Calculations on a F substitutional on O next to a F substitutional on O in monoclinic HfO2 (charge -1, spin 1/2, on the O site with 3 Hf at a mean 2.08 Å and the O site with 3 Hf at a mean 2.08 Å, about C1 symmetry, nucleus: Hf with 5 O at 2.05 to 2.60 Å and 1 F at 2.23 Å, with the most spin) with PBEsol on HSE06 geometries (remark: hardly checked against measurements for such a metal; the orbital term is left out, and may be large; the isotropic part lacks core polarization) yield a Hf-177 isotropic HFCC of 117 MHz and a dipolar ¹⁷⁷Hf hyperfine coupling constant T (A∥ = a_iso + 2T) of -5.80 MHz.